With r2SCAN+U, we obtain for Ba₂Fe₂Ti₄O₁₃ (C2/m) a ratio of bulk to shear moduli (K/G) of 2.08, a P-wave velocity VP of 6.94 km s⁻¹, a shear wave velocity of 3.75 km s⁻¹, a Debye-averaged speed of sound of 4.19 km s⁻¹, a TD of 533 K and a minimal lattice thermal conductivity (k_min) of 1.5 W m⁻¹ K⁻¹. Calculations on Ba₅Ga₄Se₁₀ (Fmm2) with r2SCAN+rVV10 yield a ratio of bulk to shear moduli (K/G) of 1.64, a P-wave velocity VP of 3.56 km s⁻¹, a shear wave velocity of 2.07 km s⁻¹, a Debye-averaged speed of sound of 2.29 km s⁻¹, a TD of 224 K and a minimal lattice thermal conductivity (k_min) of 0.46 W m⁻¹ K⁻¹. Calculations on PdAuF₄ (C2/c) with DFT-r2SCAN (remark: metallic, and in good metals electrons carry most of the heat) yield a ratio of bulk to shear moduli (K/G) of 2.50, a P-wave velocity VP of 2.86 km s⁻¹, a shear wave velocity of 1.46 km s⁻¹, a Debye-averaged speed of sound of 1.63 km s⁻¹, a TD of 193 K and a minimal lattice thermal conductivity (k_min) of 0.51 W m⁻¹ K⁻¹. Calculations on Ba₂Ca₂Sb₂Se (I4/mmm) with r2SCAN+rVV10 yield a ratio of bulk to shear moduli (K/G) of 1.61, a P-wave velocity VP of 3.91 km s⁻¹, a shear wave velocity of 2.28 km s⁻¹, a Debye-averaged speed of sound of 2.52 km s⁻¹, a TD of 226 K and a minimal lattice thermal conductivity (k_min) of 0.43 W m⁻¹ K⁻¹.